Simulation summary

compound; space group; functional; magnitude of the V quadrupole coupling constant [MHz]; highest nuclear quadrupole resonance frequency of vanadium [MHz]
Nb2VSe4; C2/m; r2SCAN meta-GGA; 0.619; 0.123